Calculated properties

As2GeS2Te2 in No. 160 by DFT (LDA) -> enthalpy of formation -0.01 eV per atom
W-Re compound W3Re in No. 166 by DFT (LDA) -> enthalpy of formation 0.06 eV per atom
pyrite-type GeO2 by DFT-PBE -> enthalpy of formation -1.39 eV per atom [experiment: GeO2 (phase not stated): formation enthalpy = -580 kJ/mol (298 K)]
CoInF5 in Cmcm by PBE+U -> enthalpy of formation -2.53 eV per atom
Zr2Ir3Pt3B2 in P4mm by MACE-MPA-0 (machine-learned potential) (remark: doubtful: it relaxed to a cell whose proportions differ from the given one's by over 8%) -> enthalpy of formation -0.59 eV per atom
yttrium scandium nitride YSc2N3 in No. 164 by revPBE -> enthalpy of formation -1.88 eV per atom
TiBiLa2O6 in R3 by DFT-PBE (remark: doubtful: it includes the strain energy of another functional's geometry) -> enthalpy of formation -2.74 eV per atom
AsGaIn2Sb2 in No. 5, C2 ordering, 56% unlike pairs by vdW-DF-cx -> enthalpy of formation 0.00 eV per atom
potassium bismuth niobium oxide K2BiNbO6 in No. 225 by PW91 (remark: doubtful: it includes the strain energy of another functional's geometry) -> enthalpy of formation -1.79 eV per atom
ordered Cd0.5Zn0.5In2O4 in No. 216 by RPBE -> enthalpy of formation -1.38 eV per atom
PbCdSe2 in I4/mcm by MACE-MPA-0 (machine-learned potential) -> enthalpy of formation -0.44 eV per atom
magnesium cobalt germanide MgCo6Ge6 in No. 191 by DFT-PBEsol -> enthalpy of formation -0.31 eV per atom
CdMg5Te6 in C2 by MACE-MPA-0 (machine-learned potential) -> enthalpy of formation -0.74 eV per atom
Cd3Sb2 in Pn-3m by rVV10 (remark: doubtful: it includes the strain energy of another functional's geometry) -> enthalpy of formation 0.16 eV per atom [experiment: Cd3Sb2 (phase not stated): formation enthalpy = -4 kcal/mol]
CNNbTa in No. 38, starting from the Amm2 structure by PET-OMAD-S (machine-learned potential) -> enthalpy of formation -0.93 eV per atom
AgCsH4O5S in No. 8 by DFT-PBE -> enthalpy of formation -1.11 eV per atom
MgZn2-type Fe2Sc, magnetic ordering: ferromagnetic by AM05 (remark: doubtful: it includes the strain energy of another functional's geometry) -> enthalpy of formation -0.26 eV per atom
palladium silicide PdSi in No. 140 by DFT-PBEsol -> enthalpy of formation -0.41 eV per atom [experiment: PdSi (Pnma): formation enthalpy = -57.7 kJ/mol, or -0.299 eV/atom (298 K)]
ordered BaZr0.5Hf0.5O3 in No. 225 by AM05 (remark: doubtful: it includes the strain energy of another functional's geometry) -> enthalpy of formation -3.28 eV per atom
K2YAuCl6 in Fm-3m by DFT-PBE -> enthalpy of formation -1.68 eV per atom
lanthanum gallium oxide LaGaO3 in No. 74 by DFT-r2SCAN (remark: doubtful: it includes the strain energy of another functional's geometry) -> enthalpy of formation -3.01 eV per atom
beta-NbRu by rev-vdW-DF2 -> enthalpy of formation -0.17 eV per atom
ordered Cd0.75Zn0.25S0.75Se0.25 in No. 160 by PET-OMAD-S (machine-learned potential) -> enthalpy of formation -0.65 eV per atom
ordered AlP0.5As0.5 in No. 160 by r2SCAN+D3(BJ) -> enthalpy of formation -0.66 eV per atom
ordered In0.5Ga0.5S0.25Se0.75 in No. 156 by MACE-MPA-0 (machine-learned potential) (remark: doubtful: it includes the strain energy of another functional's geometry) -> enthalpy of formation -0.53 eV per atom
ordered In0.2Ga0.6Al0.2Sb in No. 44 by PBE+D3(BJ) (remark: doubtful: it includes the strain energy of another functional's geometry) -> enthalpy of formation -0.06 eV per atom
KNi4In2 in I4/mcm by DFT-PBE -> enthalpy of formation 0.02 eV per atom
Ge2O5Zn in No. 2 by LAK (remark: doubtful: it includes the strain energy of another functional's geometry) -> enthalpy of formation -1.82 eV per atom
As4S3Te3 in R3m by r2SCAN+rVV10 -> enthalpy of formation -0.07 eV per atom
ordered Sn0.5Ge0.5O2 in No. 30 by MACE-MPA-0 (machine-learned potential) -> enthalpy of formation -1.74 eV per atom
tungsten oxide WO3 in No. 113 by SCAN (remark: doubtful: it includes the strain energy of another functional's geometry) -> enthalpy of formation -2.25 eV per atom [experiment: WO3 (P21/c): formation enthalpy = -847.9 kJ/mol (298 K)]
CoRuSi2 in P4/mmm by PET-OMat-S (machine-learned potential) -> enthalpy of formation -0.50 eV per atom